Computed values

* TiFe4Au (F-43m), neutral Au vacancy, 24-atom cell: TASK (remark: doubtful) density of states within about 0.4 eV of the Fermi level 0.637 states/eV per atom, spin polarisation near the Fermi level -62.32 %, net spin moment of the cell 35.14 μB, largest spin moment on one atom 2.673 μB
* Sr2CuSi2O7 (P-421m), La substituting for Sr, 1 in 8: DFT-r2SCAN lattice constant a 8.117 Å, lattice constant c 5.059 Å, mean distance from the doped site to its 8 nearest neighbours 2.580 Å, change in volume per atom 0.019 %
* La2YPt2 (P4/mbm), v_{Pt}^×, calculated in a cell of 30 atoms: DFT-PBEsol density of states within about 0.4 eV of the Fermi level 0.988 states/eV per atom
* WMo3S4Te4 (Pmm2), v_{Te}^× (next to 3 Mo), calculated in a cell of 24 atoms: DFT-HSE06 calculated widest gap near the Fermi level 0.323 eV, calculated gap between filled and empty levels 0.323 eV
* YTi2Co2 (I4/mmm): DFT-r2SCAN volume 17 Å³/atom
* 1T-NbTe2: vdW-DF3-opt2 calculated band gap 0.0 eV; vs measured: NbTe2 (phase not stated): band gap = 0 eV (metallic, no gap)
* CoNi3(11-20) surface (P-6m2), t_film = 6.1 Å: SevenNet-0 (machine-learned potential) surface energy 2.0 J/m2
* SrAuAs (P63/mmc): DFT-r2SCAN lattice constant a 4.489 Å, lattice constant c 8.522 Å, density 8.028 g/cm³, mean distance to the nearest neighbour 2.846 Å, shortest distance between two atoms 2.592 Å
* Ru2PtNiAl4 (P4mm), Mn_{Ru} (14-fold site), sublattice concentration 1/8: HSEsol (remark: doubtful) density of states within about 0.4 eV of the Fermi level 0.249 states/eV per atom, net spin moment of the cell 3.859 μB
* LaAu9Bi2 (C2/m), As substituting for Bi, 1 in 6: r2SCAN+D3(BJ) density of states within about 0.4 eV of the Fermi level 0.388 states/eV per atom
* In2Ga2BAs5 (I-4m2): PET-MAD-S 1.6+D3(BJ) (machine-learned potential) volume 22 Å³/atom
* La4ZnCdAs8 (I-42m): PET-MAD-S 1.6 (machine-learned potential) volume 25 Å³/atom
* Al3NP2 (P3m1), neutral P-on-Al antisite (site 2 of 6), 36-atom cell, from the pure elements: DFT (LDA) (remark: doubtful: it includes the strain energy of another functional's geometry) formation energy 2.1 eV
* TiSnPtS6 (R3), sheet, 2 layers: r2SCAN+D3(BJ) (remark: doubtful: the cells may differ in a second way, such as a distortion that only some of them made, so their differences needn't come from the stated change) electron affinity 5.7 eV
* Nb3S4 (P63/m), Zn_{Nb}, sublattice concentration 1/12: SOGGA density of states within about 0.4 eV of the Fermi level 0.381 states/eV per atom
* Mg5S4Se (I4/mmm), (100) surface, 7.4 Å film: DFT (LDA) calculated smallest direct gap 1.080 eV
* Zr5Ga2Sb (Fmmm), Ge substituting for Sb, 1 in 4: BEEF-vdW substitution energy 0.2 eV
* BaScAuSe3(010) surface (P21/m), t_film = 8.1 Å: DFT-PBEsol surface energy 0.5 J/m2
* Tl2ZrCl4Br2 (C2/m), I_{Br}, sublattice concentration 1/8: PBE0 calculated widest gap near the Fermi level 4.559 eV, calculated gap between filled and empty levels 4.559 eV
* ordered Sb2S0.5Te2.5 (C2/m): rVV10 (remark: without LO-TO splitting) highest zone-center phonon frequency 165 cm-1
* Mg2Sc3Ag (P4/mmm): optB88-vdW (remark: doubtful: it includes the strain energy of another functional's geometry) formation energy -0.1 eV/atom
* ordered In0.25Al0.75Sb (Cm): DFT-r2SCAN volume 31 Å³/atom
* CsO2Cl(100) surface (Cmcm), t_film = 9.7 Å: DFT-PBEsol surface energy 0.2 J/m2
* Ta3WMo2 (P4/mmm): DFT-PBEsol lowest optical phonon at the zone centre (negative if imaginary) 70.53 cm⁻¹